First-principles data

amorphous MoO3 with 4.1 OH per nm² (a model of molybdenum's native oxide), MoCl5 adsorbed on a full inhibitor layer of acetic acid (bound by AcOH + OH* → C2H3O2* + H2O; 4.1 per nm²), 1.46 nm² cell | optB88-vdW//r²SCAN+rVV10 (remark: not checked against measurements; a structure isn't fully relaxed; one patch of a glass that a learned potential made; the reference layer relaxed to a lower form) | molecular adsorption energy (negative if bound) -1.20 eV
bare a-Al<sub>2</sub>O<sub>3</sub>, tricarbonyl(trimethylenemethane)ruthenium adsorbed on a full inhibitor layer of aniline (bound by aniline → C6H6N* + H*; 2.7 per nm²), 1.11 nm² supercell | optB88-vdW//r²SCAN+rVV10 (remark: not checked against measurements; one patch of a glass that a learned potential made) | molecular adsorption energy (negative if bound) -1.23 eV
bare TiC(100), bis(ethylcyclopentadienyl)ruthenium adsorbed on a full inhibitor layer of butanethiol (bound by BuSH → C4H9S* + H*; 2.5 per nm²), 1.21 nm² cell | optB88-vdW//r²SCAN+rVV10 (remark: not checked against measurements) | molecular adsorption energy (negative if bound) -1.29 eV
amorphous Si3N4 with 4.3 NH2 and 4.3 NH per nm², dicobalt hexacarbonyl tert-butylacetylene adsorbed, 1.16 nm² cell | optB88-vdW//r²SCAN+rVV10 (remark: not checked against measurements; a lower, reacted state exists; one patch of a glass that a learned potential made; the slab has a lower form) | molecular adsorption energy (negative if bound) -1.14 eV
bare W(110), tricarbonyl(cycloheptatriene)molybdenum adsorbed on a full inhibitor layer of butanethiol (bound by BuSH → C4H9S* + ½ H2; 6.1 per nm²), less one molecule per cell,, 1.48 nm² cell | optB88-vdW//r²SCAN+rVV10 (remark: not checked against measurements; it binds more strongly between the inhibitors; the reference layer relaxed to a lower form) | molecular adsorption energy (negative if bound) -0.92 eV
clean TiSi<sub>2</sub>(001) with the C54 structure, tricarbonyl(trimethylenemethane)ruthenium adsorbed on a full inhibitor layer of bis(dimethylamino)dimethylsilane (bound by SiMe2(NMe2)2 → SiC4H12N* + C2H6N*; 1.3 per nm²), less one molecule per cell,, 1.57 nm² supercell | rev-vdW-DF2//r²SCAN+rVV10 (remark: not checked against measurements; includes a rearrangement of the surface; the adsorbed molecule has taken so much charge that it has all but reacted; the slab has a lower form) | molecular adsorption energy (negative if bound) -2.85 eV
bare Cu(111) slab, bis(acetylacetonato)dicarbonylruthenium adsorbed on a full inhibitor layer of butanethiol (bound by BuSH → C4H9S* + ½ H2; 6.1 per nm²), less one molecule per cell,, 1.48 nm² supercell | optB88-vdW//r²SCAN+rVV10 (remark: not checked against measurements) | molecular adsorption energy (negative if bound) -1.22 eV
hydroxylated monoclinic HfO<sub>2</sub>(-111) slab with a terminal OH density of 2.3 nm⁻² and a bridging OH density of 2.3 nm⁻², MoOCl4 adsorbed, 1.31 nm² supercell | HSE06-D3(BJ)//r²SCAN+rVV10 (remark: not checked against measurements; includes a surface proton's move; the adsorbed molecule has a nearly broken bond) | molecular adsorption energy (negative if bound) -2.85 eV